DFT results

DD-PBE0 on HSE06 geometries predicts that a substitutional Cr impurity at the Ti site (CrTi) in tetragonal STO (space group I4/mcm) (charge 0, spin 1, about C1 symmetry, nucleus: Ti with 6 O at 1.87 to 2.06 Å, 3.86 Å from the atom with the most spin, mean of 2 alike) (remark: not checked against measurements; some of the distortion may be the host's own) has a quadrupole coupling eQVzz/h of ⁴⁷Ti of 3.94 MHz.
PBEsol on HSE06 geometries predicts that the Ba-Ti pair (BaHf–TiHf) in monoclinic hafnia (space group P2₁/c) (charge -3, spin 1/2, about C1 symmetry, nucleus: Ti with 6 O at 1.83 to 2.24 Å, part of the defect and with the most spin) (remark: not checked against measurements; the sign means little, as η is near 1) has a quadrupole coupling eQVzz/h of ⁴⁷Ti of 16.2 MHz.